Simulation summary

Task: estimate the DFT-PBEsol result for a single Ti adatom at an A step (with a square microfacet) of Zr(0001) (remark: the same calculation in r2SCAN+rVV10 missed its lab check on metal adatoms; functionals disagree on its spin).
Answer: adatom adsorption energy at the lower step edge, referenced to the isolated atom (negative if bound) -5.238 eV

Task: estimate the DFT-PBEsol result for a lone In adatom at a step of Au(100) whose edge runs along a close-packed row (remark: the same calculation in r2SCAN+rVV10 missed its lab check on metal adatoms).
Answer: adatom adsorption energy at the lower step edge, referenced to the isolated atom (negative if bound) -3.648 eV

Q: What does RPBE give for a single Hf adatom at a type-A step edge (square microfacet) of Co(0001) (remark: the same calculation in r2SCAN+rVV10 missed its lab check on metal adatoms)?
A: The adatom adsorption energy at the lower step edge, referenced to the isolated atom (negative if bound) is -6.330 eV.

Q: What does RPBE give for a lone Cu adatom at a step of Pd(100) whose edge runs along a close-packed row (remark: the same calculation in r2SCAN+rVV10 missed its lab check on metal adatoms; the slab's magnetism may be an artefact)?
A: The adatom adsorption energy at the lower step edge, referenced to the isolated atom (negative if bound) is -3.040 eV.

Q: What does RPBE give for a single Mg adatom at a type-A step edge (square microfacet) of Ag(111) (remark: the same calculation in r2SCAN+rVV10 missed its lab check on metal adatoms)?
A: The adatom adsorption energy at the lower step edge, referenced to the isolated atom (negative if bound) is -1.469 eV.

Task: estimate the r2SCAN+rVV10 result for Al/Al(111), single adatom at a B-type step with alternating Al and Ni edge atoms (remark: this method missed its lab check on metal adatoms; the adatom is metastable, as it's lower once it enters or rearranges the surface; the clean slab's structure differs between functionals; the added element's arrangement is assumed).
Answer: adatom adsorption energy at the lower step edge, referenced to the isolated atom (negative if bound) -3.701 eV

Q: What does RPBE give for a single Mo adatom at a type-A step edge (square microfacet) of Zn(0001) (remark: the same calculation in r2SCAN+rVV10 missed its lab check on metal adatoms; the adatom is metastable, as it's lower once it enters or rearranges the surface; the adatom is partly embedded, or the surface buckles under it; probably depends on the cell's size; functionals disagree on its spin)?
A: The adatom adsorption energy at the lower step edge, referenced to the isolated atom (negative if bound) is -3.354 eV.

Task: estimate the DFT-PBEsol result for a single Mg adatom at a type-A step edge (square microfacet) of Rh(111) (remark: the same calculation in r2SCAN+rVV10 missed its lab check on metal adatoms).
Answer: adatom adsorption energy at the lower step edge, referenced to the isolated atom (negative if bound) -3.614 eV

Q: What does RPBE give for a lone Sb adatom at a step of Ni(100) whose edge runs along a close-packed row (remark: not checked against measurements)?
A: The adatom adsorption energy at the lower step edge, referenced to the isolated atom (negative if bound) is -4.194 eV.

Task: estimate the DFT-PBEsol result for an isolated Au adatom at the B-type step (triangular microfacet) on Os(0001) (remark: the same calculation in r2SCAN+rVV10 missed its lab check on metal adatoms).
Answer: adatom adsorption energy at the lower step edge, referenced to the isolated atom (negative if bound) -4.207 eV

Task: estimate the r2SCAN+rVV10 result for a lone Au adatom at a step of Pt(100) whose edge runs along a close-packed row (remark: this method missed its lab check on metal adatoms; the program warned about an electronic state).
Answer: adatom adsorption energy at the lower step edge, referenced to the isolated atom (negative if bound) -4.002 eV

Task: estimate the DFT-PBEsol result for a lone Ta adatom at a step of V(110) whose edge runs along a close-packed row (remark: the same calculation in r2SCAN+rVV10 missed its lab check on metal adatoms; the adatom is metastable, as it's lower once it enters or rearranges the surface).
Answer: adatom adsorption energy at the lower step edge, referenced to the isolated atom (negative if bound) -8.456 eV

Task: estimate the r2SCAN+rVV10 result for a single Mg adatom at a type-A step edge (square microfacet) of Ir(111) (remark: this method missed its lab check on metal adatoms).
Answer: adatom adsorption energy at the lower step edge, referenced to the isolated atom (negative if bound) -4.187 eV

Q: What does r2SCAN+rVV10 give for a lone Cu adatom at a step of Nb(110) whose edge runs along a close-packed row (remark: this method missed its lab check on metal adatoms; the slab's magnetism may be an artefact)?
A: The adatom adsorption energy at the lower step edge, referenced to the isolated atom (negative if bound) is -4.265 eV.

Task: estimate the DFT-PBEsol result for a single Sb adatom at a B step (with a triangular microfacet) of Cu(111) (remark: not checked against measurements).
Answer: adatom adsorption energy at the lower step edge, referenced to the isolated atom (negative if bound) -4.350 eV